Au/Pd(100) grown at −2% strain, 320 K and 0.5 ML s⁻¹ by VASP (PBE) -> intralayer diffusion barrier 0.552 eV, energy barrier for descending a step 0.488 eV, common logarithm of the number of islands per square centimeter 12.81, uncoated seed fraction at a nominal thickness of 1 ML 7.95 %, fraction of atoms intermixed into the seed by exchange 0.0 %
homoepitaxial growth of Pd on Pd(100) at 445 K with a flux of 0.5 ML s⁻¹ by VASP (PBE) -> intralayer diffusion barrier 0.737 eV, energy barrier for descending a step 0.901 eV, common logarithm of the number of islands per square centimeter 12.67, uncoated seed fraction at a nominal thickness of 1 ML 30.4 %, fraction of atoms intermixed into the seed by exchange 0.0 %
homoepitaxial growth of Rh on Rh(100) at 500 K with a flux of 0.02 ML s⁻¹ by GGA-PBE -> intralayer diffusion barrier 0.912 eV, energy barrier for descending a step 1.21 eV
homoepitaxial growth of Ag on Ag(100) at 330 K with a flux of 2 ML s⁻¹ by VASP (PBE) -> intralayer diffusion barrier 0.447 eV, energy barrier for descending a step 0.585 eV, common logarithm of the number of islands per square centimeter 12.43, uncoated seed fraction at a nominal thickness of 1 ML 30.7 %, fraction of atoms intermixed into the seed by exchange 0.0 %
Ag/Pd(100) grown at +2% strain, 315 K and 2 ML s⁻¹ by VASP (PBE) -> intralayer diffusion barrier 0.507 eV, energy barrier for descending a step 0.491 eV, common logarithm of the number of islands per square centimeter 12.94, uncoated seed fraction at a nominal thickness of 1 ML 17.8 %, fraction of atoms intermixed into the seed by exchange 0.0 %
Cu/Pd(100) grown at −2% strain, 289 K and 0.001 ML s⁻¹ by VASP (PBE) -> intralayer diffusion barrier 0.631 eV, energy barrier for descending a step 0.490 eV, common logarithm of the number of islands per square centimeter 12.78, uncoated seed fraction at a nominal thickness of 1 ML 1.10 %, fraction of atoms intermixed into the seed by exchange 0.0 %